{"formula": "As4S3Se3", "case": "free-standing 2D crystal", "xc": "GGA-PBE", "remark": "doubtful: it includes the strain energy of another functional's geometry", "energy of mixing from As2Se3 and As2S3 as such sheets [meV/atom]": 2.015}
{"formula": "As2Se2S", "case": "sheet", "xc": "PET-OMAD-S+D3(BJ) (machine-learned potential)", "energy of mixing from As2Se3 and As2S3 as such sheets [meV/atom]": -1.036}
{"formula": "As4S5Se", "case": "free-standing 2D crystal", "xc": "r²SCAN", "remark": "doubtful: it includes the strain energy of another functional's geometry", "energy of mixing from As2Se3 and As2S3 as such sheets [meV/atom]": -3.263}